H-terminated Si(100)-(2×1) with one H per dimer atom, reaction Si-H* + Si(nPr)Cl3 → Si-Si(nPr)Cl2* + HCl (ligand exchange on a hydrogen-ended surface), surface cell area 1.18 nm² by ωB97M-V//r2SCAN+rVV10 with a CCSD(T) cluster correction (remark: not checked against measurements) => energy barrier measured from the adsorbed state 2.03 eV, ETS − E(separated reactants) 1.57 eV, reverse reaction barrier relative to the adsorbed product state 1.42 eV, overall energy barrier including desorption (largest rise from any state to a later one) 2.03 eV
β-Si3N4(0001) with 6.0 × 10¹⁴ F/cm² and 6.0 × 10¹⁴ NH/cm², etch step (*N)2(*NH)SiF + HF(g) + H2O(g) → (*N)2SiF2···*NH2 + H2O(g) (HF adding across the Si-N back bond (to *NH), with H2O as the proton's relay), 1.50 nm² supercell by rev-vdW-DF2//r2SCAN+rVV10 (remark: r2SCAN+rVV10 missed its lab check on barriers) => activation energy Ea with respect to the adsorbed reactant state 1.32 eV, energy of the transition state with respect to the infinitely separated reactants 0.39 eV, activation energy of the reverse reaction starting from the adsorbed products 0.42 eV
hydroxylated α-cristobalite SiO2(101) with 4.9 single silanols per nm², etch step (*O)2SiF2 + CF2(g) → (*O)SiF2-CF2-*O (CF2 inserting into the Si-O back bond; once the site has reacted with 1 HF), surface unit cell of 1.63 nm² by rev-vdW-DF2//r2SCAN+rVV10 (remark: r2SCAN+rVV10 missed its lab check on barriers) => energy barrier from the adsorbed state 0.61 eV, ETS − E_separated reactants 0.22 eV, reverse activation barrier, Ea,rev 1.17 eV
F-terminated Si0.5Ge0.5(100)-(2×1) with one F per dimer atom, etch step (*Si)2SiF2 + HF(g) → (*Si)SiF3 + *SiH (HF breaking the Si-Si back bond; once the site has reacted with 1 F2), reactant geometry at Si: r(Si–F) = 1.59, 1.59 Å and r(Si–Si) = 2.33, 2.34 Å, scissile bond 2.34 Å, A_cell = 1.22 nm² by HSE06-D3(BJ)//r2SCAN+rVV10 with a CCSD(T) cluster correction (remark: r2SCAN+rVV10 missed its lab check on barriers; one random arrangement of the alloy) => activation energy Ea with respect to the adsorbed reactant state 1.79 eV, energy of the transition state with respect to the infinitely separated reactants 1.41 eV, reverse activation barrier 2.66 eV
amorphous Al2O3 with 7.2 OH per 100 Å² of surface, reaction Si(nPr)Cl3 → Si(nPr)Cl2* + Cl* (Si(nPr)Cl3 = trichloro(propyl)silane), 1.11 nm² surface unit cell by r2SCAN+rVV10 (remark: this method missed its lab check on barriers; includes a surface proton's move; one patch of a glass that a learned potential made; the slab has a lower form) => reaction barrier from the adsorbed state 0.92 eV
Cu2O(100) with a bridging OH density of 5.6 nm⁻², as a model of the native oxide on Cu, reaction HfCp(OMe)3 → Hf(C5H5)(OMe)2* + OMe* (with one of the surface's OH pulled off it and onto the Hf, so that the unit has no bond to the surface; HfCp(OMe)3 = (cyclopentadienyl)trimethoxohafnium), 1.43 nm² surface unit cell by rev-vdW-DF2//r2SCAN+rVV10 (remark: r2SCAN+rVV10 missed its lab check on barriers) => reaction barrier from the adsorbed state 0.48 eV, energy of the transition state with respect to the separated reactants -0.44 eV
amorphous hydrogenated silicon nitride (SiN:H) with 20 atomic percent hydrogen (simulation cell Si44N62H26), reaction Si-N + CH3OH → Si-OCH3 + H-N of one molecule with one Si-N bond, at one 1.79 Å bond picked for a low transition state, with the attacked Si bonded to 1 H and 3 N, and the leaving N to 1 H and 2 Si at angles of 119° and 126° to the bond by r2SCAN+rVV10 (remark: barely checked against measurements; the glass is a bond-switching model; probably about 0.2 eV too low, to judge by coupled cluster on molecules) => activation energy relative to the molecule's lowest-energy state next to the bond 0.37 eV
H/Ge(110) surface, H-covered everywhere but the reaction site, reaction SiH2CH3* → SiH* + CH4(g) (elimination from an adsorbed fragment; the group's CH3 leaves with one of its own H atoms) at two bonded surface atoms (Ge-SiH2CH3 and Ge-H), surface cell area 1.36 nm² by r2SCAN+rVV10 (remark: not checked against measurements) => barrier height with respect to the start of the path 2.76 eV, reverse reaction barrier relative to the adsorbed product state 1.07 eV
stepped 4H-SiC(0001) surface with bilayer steps, H-terminated except at the reaction site, reaction SiH2(g) → SiH2* (addition to dangling bonds; the Si atom bridges the two sites) at two neighbouring atoms of a step's edge (bare C and bare C), surface cell area 2.62 nm² by RPBE//r2SCAN+rVV10 (remark: r2SCAN+rVV10 missed its lab check on barriers; a lower path may exist; a spin crossing wasn't calculated) => energy barrier measured from the adsorbed state 0.00 eV, barrier for the reverse reaction 0.47 eV
AlN(0001) with 75% of the surface Al atoms bearing NH2 and 25% bearing NH3, reaction NH2* + AcOH → OAc* + NH3 (AcOH = acetic acid), 1.00 nm² surface unit cell by ωB97M-V//r2SCAN+rVV10 (remark: r2SCAN+rVV10 missed its lab check on barriers; a lower path may exist; the polar slab has an unscreened field) => reaction barrier from the adsorbed state 2.76 eV, energy of the transition state with respect to the separated reactants 2.20 eV, maximum activation energy from any minimum along the reaction path 2.84 eV
Si0.75Ge0.25(001)-(2×1):H, with the reaction site excluded from the H coverage, reaction Cl* + H* → HCl(g) (recombinative desorption) at neighbouring atoms of two dimers in one row (Si-Cl and Si-H), surface cell area 2.41 nm² by rev-vdW-DF2//r2SCAN+rVV10 (remark: r2SCAN+rVV10 missed its lab check on barriers; a lower path may exist; one random arrangement of the alloy; the saddle may be that of another motion) => activation barrier 2.91 eV, reverse reaction barrier relative to the adsorbed product state 0.05 eV, overall energy barrier including desorption (largest rise from any state to a later one) 3.11 eV
clean TiN(100) surface, reaction [C2F3O2]* + Ru(tmm)(CO)3 → [C2F3O2]Ru(tmm)(CO)2* + CO (Ru(tmm)(CO)3 = tricarbonyl(trimethylenemethane)ruthenium) at a full inhibitor layer of CF3COOH (bound by CF3COOH → C2O2F3* + ½ H2; 5.6 per nm²), 1.78 nm² surface unit cell by r2SCAN+rVV10 (remark: not checked against measurements; from a constrained structure, not a true saddle; its electronic state is in doubt) => reaction barrier from the adsorbed state 7.73 eV
amorphous Ta2O5, reaction Ta-O + H2O → Ta-OH + H-O of one molecule with one Ta-O bond, at one 1.92 Å bond picked for a low product, with the attacked Ta bonded to 6 O, and the leaving O to 2 Ta at an angle of 143° to the bond by PBE0-D3(BJ) on r2SCAN+rVV10 geometries (remark: barely checked against measurements; a learned potential made the glass; other bonds change too; probably about 0.2 eV too low, to judge by coupled cluster on molecules; the search is unsure in glasses with a metal; includes the molecule's move from another atom, where it may react more easily; the attacked bond doesn't fully break) => activation energy relative to the molecule's lowest-energy state next to the bond 1.19 eV
clean Si(001)-2×1, strained by +1.5% in its plane, reaction P (adatom) + Si (top layer) → P (top layer) + Si (adatom) (an adatom's exchange into the top layer), 2.44 nm² cell by RPBE//r2SCAN+rVV10 (remark: not checked against measurements; a bare dimer is flat rather than buckled in some state; on this stretched face a flat dimer may be lower) => activation barrier 0.95 eV, barrier for the reverse reaction 0.31 eV
(10-10)-oriented GaN with an otherwise clean surface and −3.0% in-plane biaxial strain, reaction CH3* + H* → CH4(g) (recombinative desorption) at two bonded surface atoms (Ga-CH3 and N-H), surface cell area 1.24 nm² by rev-vdW-DF2//r2SCAN+rVV10 (remark: r2SCAN+rVV10 missed its lab check on barriers) => activation barrier 2.41 eV, reverse reaction barrier relative to the adsorbed product state 1.04 eV
InP(100)-(2×2), ending in P dimers with one H each, etch step *In + *PH + HF(g) + H2O(g) → *In-F + *PH-H + H2O(g) (HF splitting its H-F bond over In and PH, with H2O as the proton's relay), surface unit cell of 1.39 nm² by ωB97M-V//r2SCAN+rVV10 (remark: not checked against measurements) => energy barrier from the adsorbed state 1.05 eV, ETS − E_separated reactants 0.07 eV, activation energy of the reverse reaction, measured from the adsorbed products 1.13 eV